Simulation summary

* monoclinic Ti8Co2PdSb4 in C2, Hf(Ti), 1 in 16: r2SCAN+SOC density of states N(E) averaged over approximately EF ± 0.4 eV 0.846 states/eV per atom
* triclinic TiMo3Se7Te in P1, Bi(Se) (site 3 of 7), 1 in 14: HSEsol+SOC density of states N(E) averaged over approximately EF ± 0.4 eV 0.311 states/eV per atom
* tetragonal PtNi5Ga2 in I4/mmm, Cu(Pt), 1 in 4: DFT (PBEsol) density of states N(E) averaged over approximately EF ± 0.4 eV 0.960 states/eV per atom, spin polarisation near the Fermi level -23.29 %, total magnetic moment per cell 4.895 μ_B, highest spin magnetic moment among all atomic sites 0.287 μ_B
* trigonal Hf6PtGe2 in P31m, Au(Pt), 1 in 6: r2SCAN+SOC density of states N(E) averaged over approximately EF ± 0.4 eV 0.772 states/eV per atom
* tetragonal Y2Pt3CuGe4 in P-4m2: r2SCAN meta-GGA density of states N(E) averaged over approximately EF ± 0.4 eV 0.395 states/eV per atom
* hexagonal Mg2Mo3O8 in P63mc, Na(Mg) (6-fold site), 1 in 4: DFT (PBEsol) (remark: doubtful: this method may have relaxed the cell to another structure than the given one) density of states N(E) averaged over approximately EF ± 0.4 eV 0.315 states/eV per atom
* PtNiAgAl3 in P3m1: HSE06 hybrid DFT density of states N(E) averaged over approximately EF ± 0.4 eV 0.267 states/eV per atom
* trigonal La6CoTe2 in P31m, Sr(La) (13-fold site), 1 in 18: r2SCAN+SOC density of states N(E) averaged over approximately EF ± 0.4 eV 1.018 states/eV per atom
* FeAl in Pm-3m, Hg substituting for Al, 12.5% Hg: DFT (PBEsol) density of states N(E) averaged over approximately EF ± 0.4 eV 1.123 states/eV per atom, spin polarisation near the Fermi level -57.59 %, total magnetic moment per cell 6.602 μ_B, highest spin magnetic moment among all atomic sites 0.868 μ_B
* HfZr4CN4 in I4mm, S substituting for N (site 2 of 4), 1 in 20: HSE06 hybrid DFT density of states N(E) averaged over approximately EF ± 0.4 eV 0.235 states/eV per atom
* hexagonal MgSn2 in P-62m, Au(Mg), 1 in 12: HSE06 hybrid DFT density of states N(E) averaged over approximately EF ± 0.4 eV 0.424 states/eV per atom
* tetragonal MgRh2Pt in P4/mmm, V(Rh)⁰, 32-atom cell: r2SCAN meta-GGA density of states N(E) averaged over approximately EF ± 0.4 eV 0.809 states/eV per atom
* L12 FePd3 in Pm-3m, Al substituting for Fe, 12.5% Al: PBEsol+SOC density of states N(E) averaged over approximately EF ± 0.4 eV 0.975 states/eV per atom, total magnetic moment per cell 29.78 μ_B, highest spin magnetic moment among all atomic sites 3.236 μ_B, largest magnitude of the atomic orbital moment μL 0.073 μ_B
* purple plague (AuAl2), vanadium replacing Au, 1 in 8: optB88-vdW density of states N(E) averaged over approximately EF ± 0.4 eV 0.398 states/eV per atom
* monoclinic Y2PdGa in P21/m, V(Pd)⁰, 32-atom cell: DFT (PBEsol) density of states N(E) averaged over approximately EF ± 0.4 eV 0.724 states/eV per atom
* cubic Zr6PtPd in Pm-3: BEEF-vdW density of states N(E) averaged over approximately EF ± 0.4 eV 1.161 states/eV per atom
* tetragonal ZrAu in P4/nmm, In(Au), 1 in 16: r2SCAN meta-GGA density of states N(E) averaged over approximately EF ± 0.4 eV 0.492 states/eV per atom
* tetragonal Sc3Rh2Al in P4/mmm, V(Rh)⁰, 24-atom cell: HISS density of states N(E) averaged over approximately EF ± 0.4 eV 0.379 states/eV per atom
* kappa-Co3AlC in Pm-3m: HSE06 hybrid DFT density of states N(E) averaged over approximately EF ± 0.4 eV 0.317 states/eV per atom
* CuAl2-type Ta2Ni in I4/mcm, Mg(Ta), 1 in 16: r2SCAN+rVV10 density of states N(E) averaged over approximately EF ± 0.4 eV 0.838 states/eV per atom
* orthorhombic VIr2Al8 in Immm: r2SCAN meta-GGA density of states N(E) averaged over approximately EF ± 0.4 eV 0.186 states/eV per atom
* cubic V3W5 in Im-3m: DFT (PBEsol) density of states N(E) averaged over approximately EF ± 0.4 eV 0.620 states/eV per atom
* monoclinic LaAuZn2Si in C2: DFT (PBEsol) density of states N(E) averaged over approximately EF ± 0.4 eV 0.371 states/eV per atom
* hexagonal HfZrN2 in P-6m2, W(Zr), 1 in 9: mBEEF density of states N(E) averaged over approximately EF ± 0.4 eV 0.265 states/eV per atom
* monoclinic MnCu2O5 in C2/m, Mn(Cu)⁰ (4-fold site), 32-atom cell: HSE06 hybrid DFT density of states N(E) averaged over approximately EF ± 0.4 eV 0.085 states/eV per atom, spin polarisation near the Fermi level 99.31 %, total magnetic moment per cell 4 μ_B, highest spin magnetic moment among all atomic sites 2.868 μ_B
* orthorhombic Mo3GaB3 in Imm2: optPBE-vdW density of states N(E) averaged over approximately EF ± 0.4 eV 0.390 states/eV per atom
* trigonal Ta2Mo2S5Se3 in P3m1, Sb(Ta) (next to 3 S and 3 Se), 1 in 6: optB88-vdW density of states N(E) averaged over approximately EF ± 0.4 eV 0.331 states/eV per atom
* tetragonal Sc5RhAu4 in P4/mmm: r2SCAN+SOC density of states N(E) averaged over approximately EF ± 0.4 eV 0.659 states/eV per atom
* rhombohedral Ba6Ga5N in R-3c, Sn(Ga) (4-fold site), 1 in 10: r2SCAN+SOC (remark: doubtful: the average over energy may be far from the value at the Fermi level itself, and can even change the other way) density of states N(E) averaged over approximately EF ± 0.4 eV 0.447 states/eV per atom
* hexagonal Mg2RhSi in P63/mmc, V(Si)⁰, 32-atom cell: HSE06 hybrid DFT (remark: doubtful) density of states N(E) averaged over approximately EF ± 0.4 eV 0.244 states/eV per atom
* rhombohedral Ba6Os2N6O in R-3, V(Os)⁰, 30-atom cell: DFT (PBEsol) density of states N(E) averaged over approximately EF ± 0.4 eV 0.543 states/eV per atom, spin polarisation near the Fermi level 5.77 %, total magnetic moment per cell 3.018 μ_B, highest spin magnetic moment among all atomic sites 0.283 μ_B
* tetragonal Y3Si2 in P4/mbm, Al(Si), 6.25% Al: MS-PBEl density of states N(E) averaged over approximately EF ± 0.4 eV 0.765 states/eV per atom